B8 AlAs by DFT (r2SCAN) → lattice constant a 3.751 Å, lattice constant c 5.931 Å
ordered In0.125Ga0.875P (R3m, no. 160), S_P defect (site 3 of 8), 1 out of 24 by DFT (r2SCAN) → lattice constant a 3.905 Å, lattice constant c 76.28 Å, mean distance from the doped site to its 4 nearest neighbours 2.458 Å, change in volume per atom 0.355 %
Li2BiSbTe4 (P2/m, no. 10), Si_Sb defect, 1 out of 4 by DFT (r2SCAN) → lattice constant a 7.509 Å, lattice constant b 4.335 Å, lattice constant c 7.499 Å, mean distance from the doped site to its 6 nearest neighbours 2.896 Å, change in volume per atom -1.858 %
LaZrGe (P4/nmm) by DFT (r2SCAN) → lattice constant a 4.312 Å, lattice constant c 8.303 Å
Ta4Pt (I4/m, no. 87), Ni_Pt defect, 1 out of 5 by DFT (r2SCAN) → lattice constant a 7.128 Å, lattice constant c 3.394 Å, mean distance from the doped site to its 14 nearest neighbours 2.989 Å, change in volume per atom -0.719 %
TiSe (P-6m2), I substituting for Se, 1 in 18 by DFT (r2SCAN) → lattice constant a 3.437 Å, lattice constant c 3.393 Å, mean distance from the doped site to its 6 nearest neighbours 2.713 Å, change in volume per atom 1.516 %
Ga5Al2As2Sb5 (P1, no. 1) by DFT (r2SCAN) → lattice constant a 4.259 Å, lattice constant b 5.990 Å, lattice constant c 15.36 Å
Mg3VRh4 (R-3m, no. 166), Cu_Rh defect (next to 7 Mg, 6 Rh and 1 V), 1 out of 16 by DFT (r2SCAN) → lattice constant a 4.333 Å, lattice constant c 21.11 Å, mean distance from the doped site to its 14 nearest neighbours 2.847 Å, change in volume per atom 0.033 %
Ga2AlN3 (Pm) by DFT (r2SCAN) → lattice constant a 5.455 Å, lattice constant b 3.151 Å, lattice constant c 7.716 Å
TiMnCo4 (F-43m, no. 216), Cu_Co defect, 1 out of 16 by DFT (r2SCAN) (remark: doubtful) → lattice constant a 6.658 Å, mean distance from the doped site to its 6 nearest neighbours 2.383 Å, change in volume per atom 0.601 %
NaBaScSi2O7 (P21/m, no. 11) by hybrid DFT (HSE06) → lattice constant a 6.847 Å, lattice constant b 5.631 Å, lattice constant c 8.833 Å, β of the conventional cell 109.4 °
ZrNiCuAl (F-43m, no. 216) by DFT (r2SCAN) → lattice constant a 6.139 Å, density 6.902 g/cm³, mean distance to the nearest neighbour 2.658 Å, shortest distance between two atoms 2.658 Å
Ga7AlP8 (Cm), B substituting for Ga (site 2 of 7), 14.3% B by hybrid DFT (HSE06) → lattice constant a 12.68 Å, lattice constant b 3.752 Å, lattice constant c 13.14 Å, mean distance from the doped site to its 4 nearest neighbours 2.133 Å, change in volume per atom -6.508 %
BaPd6Sb4 (P-6m2, no. 187) by DFT (r2SCAN) → lattice constant a 7.695 Å, lattice constant c 4.365 Å
FrAuSe (Cmcm, no. 63) by hybrid DFT (HSE06) → lattice constant a 7.469 Å, lattice constant b 8.877 Å, lattice constant c 7.228 Å, density 6.916 g/cm³, mean distance to the nearest neighbour 2.863 Å, shortest distance between two atoms 2.434 Å
Pt2CuAl3 (P-4m2), Ga substituting for Al (next to 4 Pt), 1 in 12 by DFT (r2SCAN) → lattice constant a 4.157 Å, lattice constant c 11.65 Å, mean distance from the doped site to its 4 nearest neighbours 2.555 Å, change in volume per atom 0.072 %
Ti2NAs (P63/mmc, no. 194), Bi_Ti defect, 1 out of 16 by DFT (r2SCAN) → lattice constant a 3.234 Å, lattice constant c 11.84 Å, mean distance from the doped site to its 3 nearest neighbours 2.555 Å, change in volume per atom 4.480 %
Ag2SnSe3 (Imm2, no. 44) by DFT (r2SCAN) → lattice constant a 4.249 Å, lattice constant b 12.72 Å, lattice constant c 6.177 Å, density 5.681 g/cm³, mean distance to the nearest neighbour 2.577 Å, shortest distance between two atoms 2.516 Å; vs measured: Ag2SnSe3 (cubic): density 7.05 g/cm³ (synthesized at 6.5 GPa and 1000 C, X-ray density)
Y4Ir7Ge6 (Im-3m, no. 229), Sn_Ge defect, x_Sn = 16.7% by DFT (r2SCAN) → lattice constant a 8.424 Å, mean distance from the doped site to its 5 nearest neighbours 2.722 Å, change in volume per atom 2.325 %
CaAgAuGeS2Se2 (C2, no. 5) by hybrid DFT (HSE06) → lattice constant a 10.43 Å, lattice constant b 7.197 Å, lattice constant c 6.660 Å, density 5.156 g/cm³, mean distance to the nearest neighbour 2.391 Å, mean distance from Au to its 2 nearest neighbours 2.318 Å
CaWO4 (I41/amd, no. 141), W-site vanadium, 1 out of 6 by hybrid DFT (HSE06) → lattice constant a 7.381 Å, lattice constant c 6.637 Å, mean distance from the doped site to its 4 nearest neighbours 1.697 Å, change in volume per atom -0.837 %
cubic Laves phase TiCo2, Be_Co defect, x_Be = 25% by DFT (r2SCAN) → lattice constant a 6.519 Å, mean distance from the doped site to its 6 nearest neighbours 2.225 Å, change in volume per atom -3.384 %
Pt5In2 (Cccm, no. 66) by DFT (r2SCAN) → lattice constant a 6.850 Å, lattice constant b 12.26 Å, lattice constant c 5.693 Å
Ni2ZrGe2 (P4/nmm, no. 129) by DFT (r2SCAN) → lattice constant a 3.834 Å, lattice constant c 9.926 Å